Computed values

low-density a-InGaZnO4 (ρ = 5.53 g/cm³), Ga atom (bonded to 4 O at 1.80 to 1.91 Å), sample 1, generated by quenching, no defect introduced by r2SCAN with semicore states (remark: such values missed their lab check; a learned potential made the glass) => NQCC C_Q for Ga-71 20.8 MHz